Calculated properties

the study of a defect in HSE06 (with r2SCAN's lattice and size correction) run on Be2SnSiP4 in I-4, tetragonal, point defect Mn_Sn finished: HSE06 acceptor ionisation energy of the defect, measured from the top of the valence band = 0.50 eV, depth of the deepest CTL from the closest band edge (HSE06 hybrid functional) = 0.64 eV
the study of a defect in HSE06 (with r2SCAN's lattice and size correction) run on fergusonite YNbO4 in C2/c, monoclinic, point defect Zr_Y finished: HSE06 acceptor ionisation energy of the defect, measured from the top of the valence band = 4.47 eV, depth of the deepest CTL from the closest band edge (HSE06 hybrid functional) = 1.01 eV, Zr donor level below the conduction band minimum (HSE06) = 1.01 eV
the study of a defect in HSE06 (with r2SCAN+rVV10's lattice and size correction) run on Ba2Lu(BO3)2Cl in P21/m, monoclinic, point defect La_Ba finished: HSE06 acceptor ionisation energy of the defect, measured from the top of the valence band = 5.59 eV, depth of the deepest CTL from the closest band edge (HSE06 hybrid functional) = 0.79 eV, dopant donor ionisation energy from the conduction-band edge calculated with HSE06 = 0.79 eV
the study of a defect in HSE06 (with r2SCAN+rVV10's lattice and size correction) run on Mg2HgSe3 in Cc, monoclinic, point defect Cu_Hg finished: HSE06 acceptor ionisation energy of the defect, measured from the top of the valence band = 0.84 eV, depth of the deepest CTL from the closest band edge (HSE06 hybrid functional) = 0.84 eV
a hydrogen-like model (on r2SCAN+rVV10's band mass) run on ScSb3Te6 in R-3m, rhombohedral, point defect N_Te (remark: a hydrogen-like estimate) finished: HSE06 acceptor ionisation energy of the defect, measured from the top of the valence band = 0.00 eV, depth of the deepest CTL from the closest band edge (HSE06 hybrid functional) = 0.00 eV
a hydrogen-like model (on r2SCAN+rVV10's band mass) run on Cu2HfTe3 in C2/m, interstitial H (remark: a hydrogen-like estimate) finished: HSE06 acceptor ionisation energy of the defect, measured from the top of the valence band = 0.02 eV, depth of the deepest CTL from the closest band edge (HSE06 hybrid functional) = 0.02 eV
a hydrogen-like model (on r2SCAN+rVV10's band mass) run on BiSb7Te12 in C2/m, monoclinic, point defect Bi_Te (remark: a hydrogen-like estimate) finished: HSE06 acceptor ionisation energy of the defect, measured from the top of the valence band = 0.00 eV, depth of the deepest CTL from the closest band edge (HSE06 hybrid functional) = 0.00 eV
the study of a defect in HSE06 (with r2SCAN's lattice and size correction) run on CuAsSe in Pbcn, orthorhombic, point defect As_Se finished: HSE06 acceptor ionisation energy of the defect, measured from the top of the valence band = 0.11 eV, depth of the deepest CTL from the closest band edge (HSE06 hybrid functional) = 0.11 eV
the study of a defect in HSE06 (on r2SCAN's structures) run on Na2Sc2B2TeO10 in P21/c, monoclinic, point defect Si_B finished: HSE06 acceptor ionisation energy of the defect, measured from the top of the valence band = 3.39 eV, depth of the deepest CTL from the closest band edge (HSE06 hybrid functional) = 1.88 eV, dopant donor ionisation energy from the conduction-band edge calculated with HSE06 = 1.88 eV
the study of a defect in HSE06 (with r2SCAN's lattice and size correction) run on La3SbO7 in Cmcm, orthorhombic, point defect Zr_La finished: HSE06 acceptor ionisation energy of the defect, measured from the top of the valence band = 3.78 eV, depth of the deepest CTL from the closest band edge (HSE06 hybrid functional) = 0.93 eV, Zr donor level below the conduction band minimum (HSE06) = 0.93 eV
the study of a defect in HSE06 (with r2SCAN's lattice and size correction) run on Cu2Al2Se3S in C2, monoclinic, point defect Fe_Al finished: HSE06 acceptor ionisation energy of the defect, measured from the top of the valence band = 0.63 eV, depth of the deepest CTL from the closest band edge (HSE06 hybrid functional) = 0.63 eV
the study of a defect in HSE06 (with r2SCAN's lattice and size correction) run on Be2GeSiN4 in I-4, interstitial Si finished: HSE06 acceptor ionisation energy of the defect, measured from the top of the valence band = 4.59 eV
the study of a defect in HSE06 (in r2SCAN's lattice) run on AgPS in Pnma, orthorhombic, point defect C_i finished: HSE06 acceptor ionisation energy of the defect, measured from the top of the valence band = 0.37 eV, depth of the deepest CTL from the closest band edge (HSE06 hybrid functional) = 0.37 eV
the study of a defect in HSE06 (with r2SCAN+rVV10's lattice and size correction) run on beta-HfNBr in R-3m, interstitial H finished: HSE06 acceptor ionisation energy of the defect, measured from the top of the valence band = 1.88 eV, depth of the deepest CTL from the closest band edge (HSE06 hybrid functional) = 0.92 eV, HSE06 donor level of H_i below the conduction band minimum = 0.92 eV, HSE06 formation energy of H_i⁺ at the VBM (H2 gas reference) = -0.12 eV
the study of a defect in HSE06 (with r2SCAN+rVV10's lattice and size correction) run on CdAlSbS in R3m, Cr on Cd's site finished: HSE06 acceptor ionisation energy of the defect, measured from the top of the valence band = 0.88 eV, depth of the deepest CTL from the closest band edge (HSE06 hybrid functional) = 0.21 eV
the study of a defect in HSE06 (with r2SCAN+rVV10's lattice and size correction) run on Mg2Al2Se3S2 in P-3m1, trigonal, vanadium-for-Al substitution finished: HSE06 acceptor ionisation energy of the defect, measured from the top of the valence band = 1.20 eV, depth of the deepest CTL from the closest band edge (HSE06 hybrid functional) = 1.20 eV